LAK run on tetragonal Ba2SH2 (I4/mmm, no. 139) finished: formation enthalpy = -1.30 eV/atom
optB86b-vdW run on monoclinic Ca2Ag2CuNi7 (Pm, no. 6) finished: density of states N(E) averaged over approximately EF ± 0.4 eV = 1.050 states/eV per atom
r2SCAN run on tetragonal CrO (chromous oxide) (P42/mmc, no. 131), -1.6% (001) biaxial strain finished: average volume per atom = 11.4 A^3/atom
r2SCAN run on rhombohedral Ta2GaC (R-3m, no. 166) finished: ρ = 12.82 g/cc, average nearest-neighbor distance ⟨dNN⟩ = 2.336 Å, lattice parameter a = 3.122 Å, average of the 3 shortest interatomic distances from the Ta site = 2.167 Å; vs lab value: Ta2GaC (P63/mmc): density 13.01 g/cm³ (X-ray diffraction)
MACE-MPA-0 (machine-learned potential) run on orthorhombic Ti2CoAl3 (Cmmm, no. 65) finished: GH = 62.92 GPa, modulus of elasticity (Hill average) = 163.8 GPa, Poisson's ratio (Voigt–Reuss–Hill average) = 0.301, longitudinal sound speed in the polycrystalline material = 7.128 km/s, transverse sound velocity vt of the polycrystalline aggregate = 3.800 km/s, ΘD (elastic) = 512.9 K
PBEsol run on tetragonal Co2NiPd (P4/nmm, no. 129) finished: lowest zone-centre optic mode frequency (negative when imaginary) = 79.14 cm^-1
LDA run on tetragonal Cs3RbSe2 (P-4m2, no. 115) finished: lowest zone-centre optic mode frequency (negative when imaginary) = 36.20 cm^-1
PBEsol run on triclinic NbCrPt14 (P-1, no. 2) finished: density of states N(E) averaged over approximately EF ± 0.4 eV = 1.035 states/eV per atom, spin polarisation near the Fermi level = 16.28 %, largest on-site spin moment = 2.212 μ_B
N12 run on monoclinic HgGeZn2Te4 (C2/m, no. 12) finished: theoretical band gap Eg = 0.00 eV
HSE06 run on IrGe4 (P3121), -1% uniaxial strain along [11-20] finished: density of states N(E) averaged over approximately EF ± 0.4 eV = 0.165 states/eV per atom, strain energy Es = 0.792 meV/atom, uniaxial stress (tension positive) = -1.548 GPa
r2SCAN+D3(BJ) run on trigonal NbPt4Se8Te2 (P3m1, no. 156) finished: density of states N(E) averaged over approximately EF ± 0.4 eV = 0.306 states/eV per atom, GH = 26.53 GPa, modulus of elasticity (Hill average) = 65.83 GPa, elastic constant C11 = 152.2 GPa, elastic constant C12 = 47.42 GPa, elastic constant C13 = 26.09 GPa
r2SCAN run on C18H16Cl2N4Pd (P-1), at 1 GPa (remark: doubtful) finished: reciprocal of the direction-averaged inverse hole effective mass = 6.468 m0
vdW-DF-cx run on cubic Zr3TiO8 (P-43m, no. 215), pressurized to 5 GPa finished: theoretical band gap Eg = 3.51 eV
HSE06@PBE run on Cd2SSe (P3m1), +1.12% shear strain between [11-20] and [1-100] finished: theoretical minimum direct energy gap = 1.483 eV
LDA run on NbVS2Se2 (P-3m1) (remark: doubtful) finished: elastic constant C44 = 26.32 GPa, Poisson's ratio (Voigt–Reuss–Hill average) = 0.200
SevenNet-l3i5 (machine-learned potential) run on PtGe4S2Te3 (Cm) finished: GH = 10.33 GPa, modulus of elasticity (Hill average) = 28.16 GPa, Poisson's ratio (Voigt–Reuss–Hill average) = 0.364, longitudinal sound speed in the polycrystalline material = 2.767 km/s, transverse sound velocity vt of the polycrystalline aggregate = 1.281 km/s, ΘD (elastic) = 147.7 K
SevenNet-0 (machine-learned potential) run on rhombohedral Hg2Mg3Se5 (R3m, no. 160) finished: GH = 14.63 GPa, modulus of elasticity (Hill average) = 39.59 GPa, elastic constant C11 = 69.21 GPa, elastic constant C12 = 34.46 GPa, elastic constant C13 = 30.95 GPa, elastic constant C33 = 72.52 GPa
HSE06 run on In2TiBr2I4 (C2/m) finished: average of the 6 shortest interatomic distances from the Ti site = 2.661 Å
rVV10 run on Sn2NiF6 (P-3), spins alternating (10-11) planes finished: total magnetic moment per atom = 0.00 μB/atom
r2SCAN run on hexagonal AlSb (aluminium antimonide) (P63/mmc, no. 194) finished: formation enthalpy = 0.02 eV/atom; vs lab value: AlSb (zincblende, F-43m): formation enthalpy -50.2 kJ/mol (300 K)
HSE06 run on rhombohedral TlCu2InCl6 (R-3, no. 148), uniaxial strain ∥ [11-20]: -2.25%, transverse dimensions constant finished: theoretical minimum direct energy gap = 2.939 eV, strain energy Es = 2.010 meV/atom, uniaxial stress (tension positive) = -0.822 GPa
HSE06 run on rhombohedral NaBrF2 (R-3m, no. 166), pressurized to 15 GPa finished: volumetric change = -24.25 %
r2SCAN run on rhombohedral TaMoSi3C5 (R3m, no. 160) finished: average volume per atom = 11.6 A^3/atom
MACE-MPA-0 (machine-learned potential) run on tetragonal In3PBi2 (P4/mmm, no. 123) (remark: doubtful: it relaxed to a cell whose proportions differ from the given one's by over 8%; without LO-TO splitting) finished: top zone-centre optical mode = 106 cm^-1
rMS-RPBEl run on Rh5Fe (P4/mmm) (remark: doubtful: it includes the strain energy of another functional's geometry) finished: formation enthalpy = -0.01 eV/atom
PET-OMat-S+D3(BJ) (machine-learned potential) run on triclinic C14H14N4O6 (P-1, no. 2) finished: lowest zone-centre optic mode frequency (negative when imaginary) = 49.80 cm^-1
PBEsol run on Li2GaMnSe4 (P2/m), spins ferromagnetic finished: formation enthalpy = -0.74 eV/atom
r2SCAN+SOC run on orthorhombic SrPd2AsP3 (Imm2, no. 44), -1.6% (010) biaxial strain finished: average volume per atom = 19.8 A^3/atom
r2SCAN+D3(BJ) run on monoclinic NbVSe4 (Pm, no. 6) finished: ρ = 5.926 g/cc, average nearest-neighbor distance ⟨dNN⟩ = 2.535 Å, lattice parameter a = 5.893 Å, unit-cell parameter b = 3.417 Å, c-axis length = 6.699 Å, cell angle beta (conventional cell) = 107.3 degrees
PBEsol run on orthorhombic Pb4SSe2Te (Imma, no. 74), Imma ordering, 62% unlike pairs finished: average volume per atom = 29.1 A^3/atom
WC run on VMn2Si (P4/mmm), +3% biaxial strain in the (001) plane, other dimensions held finished: orbital moment of the most magnetic element = 0.017 μ_B, strain energy Es = 33.84 meV/atom, mean biaxial stress (tension positive) = 15.37 GPa
WC run on monoclinic InLuGe2O7 (C2/m, no. 12) finished: theoretical minimum direct energy gap = 2.845 eV